GGA-PBEsol gives AlBaSr2 (space group P4mm) a bulk modulus B0 of 16 GPa.
GGA-PBEsol gives SrMg3Ge2 (space group Pn-3m) a bulk modulus B0 of 41 GPa.